monoclinic Pt2SiS6 in C2/m, #12 / r2SCAN+rVV10 / calculated direct gap E_g^dir 1.47 eV
rhombohedral GeSiAs in R-3m, #166 / HSE06 / calculated direct gap E_g^dir 0.63 eV
sulvanite (VCu3S4) / r2SCANh / calculated direct gap E_g^dir 2.20 eV / crystal density 3.91 g/cc / E_hull (compound itself excluded from the hull) -114 meV atom⁻¹ [experiment: density = 4 g/cm³ (sulvanite, specific gravity)]
orthorhombic BaCsSb in Pnma, #62 / HSE06 / calculated direct gap E_g^dir 1.80 eV / calculated band-gap energy (incl. SOC) 1.75 eV